Simulation summary

GLLB-SC predicts that MgSiAs2 (Pna21) has a directionally averaged hole effective mass (harmonic mean) of 0.345 m₀.
PBEsol predicts that monoclinic Ta₂ScYO₈ (P2) ((001) biaxial strain, ε = +0.8%) (remark: doubtful) has a directionally averaged hole effective mass (harmonic mean) of 2.734 m₀.
SCAN gives trigonal Ga₂BP₃ (P3m1) a directionally averaged hole effective mass (harmonic mean) of 0.247 m₀.
mBJ gives trigonal ZnCd₂MgS₄ (P3m1) a directionally averaged hole effective mass (harmonic mean) of 0.742 m₀.
In experiments on unstrained TiO2 (anatase, I41/amd), the hole mass is 0.8 m_e. LDA predicts that TiO₂-II ((100) biaxial strain, ε = -2%) has a directionally averaged hole effective mass (harmonic mean) of 2.098 m₀, an energy relative to the unstrained structure of 7.950 meV per atom and a mean in-plane normal stress in the tension-positive convention of -6.130 GPa.
r2SCAN+rVV10 gives tetragonal GeSnO₂ (P4mm) a directionally averaged hole effective mass (harmonic mean) of 1.160 m₀.
PBEsol predicts that orthorhombic SnSi₃O₈ (Cmmm) has a directionally averaged hole effective mass (harmonic mean) of 1.359 m₀.
As measured, CO2 (solid, Pa-3) has a Young's modulus of 13.12 GPa (80 K). PBEsol gives α-cristobalite-like CO2 (P41212) a directionally averaged hole effective mass (harmonic mean) of 1.380 m₀, a shear modulus (VRH average) of 138.8 GPa, a VRH-averaged elastic modulus E of 311.0 GPa, a second-order elastic constant C11 of 354.6 GPa, a second-order elastic constant C12 of 25.21 GPa and a second-order elastic constant C13 of 67.39 GPa.
PBE gives cubic Ti₂ScKO₆ (Fm3̄m) (remark: doubtful) a directionally averaged hole effective mass (harmonic mean) of 1.034 m₀.
optB88-vdW gives monoclinic HfCl₄ (P2/c) (uniaxial strain ε = -3% along [001]) (remark: doubtful) a directionally averaged hole effective mass (harmonic mean) of 3.005 m₀.
PBEsol predicts that monoclinic CSi₂O₆ (C2) has a directionally averaged hole effective mass (harmonic mean) of 2.722 m₀, a shear modulus (VRH average) of 63.36 GPa and a VRH-averaged elastic modulus E of 151.1 GPa.
PBE gives trigonal GaAlP₂ (P3m1) ((0001) biaxial strain, ε = -1%) a directionally averaged hole effective mass (harmonic mean) of 0.316 m₀, an energy relative to the unstrained structure of 2.858 meV per atom and a mean in-plane normal stress in the tension-positive convention of -1.930 GPa.
PBE predicts that tetragonal SnZrSr₂O₆ (I4/m) (remark: doubtful) has a directionally averaged hole effective mass (harmonic mean) of 2.485 m₀.
GLLB-SC gives tetragonal AlGaIn₂P₄ (P4̄m2) ((001) biaxial strain, ε = +0.5%) a directionally averaged hole effective mass (harmonic mean) of 0.258 m₀.
PBE gives tetragonal InScY₂N₄ (I4̄m2) ((001) biaxial strain, ε = +1.5%) (remark: doubtful) a directionally averaged hole effective mass (harmonic mean) of 0.374 m₀.
PBEsol+D3(BJ) gives monoclinic Zn₅HgS₆ (Pm) a directionally averaged hole effective mass (harmonic mean) of 0.365 m₀.
LDA gives Sc4In2GaAlN8 (Cm) (+4.5% uniaxial strain along [010]) a directionally averaged hole effective mass (harmonic mean) of 0.583 m₀.
LDA gives tetragonal Hg₂CdMg₂Te₅ (I4̄m2) ((110)-plane biaxial strain: +3%, cell clamped out of plane) a directionally averaged hole effective mass (harmonic mean) of 0.104 m₀, an energy relative to the unstrained structure of 15.44 meV per atom and a mean in-plane normal stress in the tension-positive convention of 2.378 GPa.
PBEsol predicts that tetragonal Y₂LuScO₆ (I4̄2m) (remark: doubtful) has a directionally averaged hole effective mass (harmonic mean) of 1.151 m₀.
PBEsol gives orthorhombic SnSiO₄ (C222₁) (remark: doubtful) a directionally averaged hole effective mass (harmonic mean) of 3.836 m₀.
Measurements on GeTe (R3m) find a hole mass of 0.3 m_e (2e+20 carriers per cm³, density-of-states). mBJ predicts that α-GeTe (R3m) has a directionally averaged hole effective mass (harmonic mean) of 0.178 m₀.
PBE predicts that monoclinic Cd₆Mg₂S₃Se₅ (Cm) has a directionally averaged hole effective mass (harmonic mean) of 0.344 m₀.
PBE gives MgZnW2O8 (P2) (+2.4% uniaxial strain along [001], other dimensions held) a directionally averaged hole effective mass (harmonic mean) of 2.221 m₀.
PBE gives Sr2HfTiO6 (Amm2) (-1% uniaxial strain along [010]) (remark: doubtful) a directionally averaged hole effective mass (harmonic mean) of 1.418 m₀.
LDA predicts that tetragonal TiSnPb₂O₆ (P4mm) has a directionally averaged hole effective mass (harmonic mean) of 0.567 m₀.
PBE predicts that monoclinic HfSi₃O₈ (P2) (remark: doubtful) has a directionally averaged hole effective mass (harmonic mean) of 1.981 m₀.
PBEsol gives InGa2N3 (Cm) (-1.5% biaxial strain in the (001) plane) a directionally averaged hole effective mass (harmonic mean) of 0.294 m₀, an energy relative to the unstrained structure of 6.420 meV per atom and a mean in-plane normal stress in the tension-positive convention of -5.382 GPa.
r2SCAN predicts that orthorhombic Al₄P₂AsSb (Pmm2) has a directionally averaged hole effective mass (harmonic mean) of 0.367 m₀.
PBEsol predicts that Be2ZnH6 (C222) has a directionally averaged hole effective mass (harmonic mean) of 1.119 m₀.
LAK predicts that tetragonal Hf₂PbBaO₆ (P4/mmm) (remark: doubtful) has a directionally averaged hole effective mass (harmonic mean) of 1.677 m₀.
LDA predicts that rhombohedral Sb₃AsSe₃ (R3m) has a directionally averaged hole effective mass (harmonic mean) of 0.705 m₀.
rev-vdW-DF2 predicts that orthorhombic Mo₃WTe₈ (Pmm2) (remark: doubtful) has a directionally averaged hole effective mass (harmonic mean) of 1.512 m₀.